crystal	space group	system	method	remark	surface energy σ [J/m2]
AuSbSn	P2_13	(001) face, 13.3 Å film	DFT-r2SCAN	-	0.4
CrLaS3	Pnma	(001) face, 13.0 Å film	r2SCAN+rVV10	-	1.0
LiO	Pnma	(110) face, 7.9 Å film	HSE12s	doubtful: it includes the strain energy of another functional's geometry	0.8
CdS	P4_2/mnm	(100) face, 10.6 Å film	DFT-PBEsol	-	0.3
Fe3Ni7	C2/m	(100) face, 12.4 Å film	DFT-r2SCAN	-	2.5
BaPPd	I4_1md	(100) face, 8.7 Å film	DFT-PBEsol	-	0.8
In3Sb2	P-3m1	(10-10) face, 4.2 Å film	r2SCAN+SOC	-	0.6
H4PdRb2	P4_2/mnm	(100) face, 11.6 Å film	PET-OMAD-S (machine-learned potential)	-	0.2